First-principles data

When the neutral Si self-interstitial (Si_i) in PtY3Mg3Si2 (space group P-62m) (27-atom supercell, elemental reference states) is calculated with rev-vdW-DF2 (remark: doubtful: it includes the strain energy of another functional's geometry), the formation energy is 1.97 eV. When a neutral N vacancy (V_N) (next to 4 Hf and 2 Nb) in NbHf4C2N3 (space group C2/m) (30-atom supercell, elemental reference states) is calculated with DFT (PBEsol), the formation energy is 3.11 eV.